Simulation summary

In₅Ru₄La₉ (I4/mmm) / MS-B86bl / density of states within about 0.4 eV of the Fermi level 0.725 states/eV per atom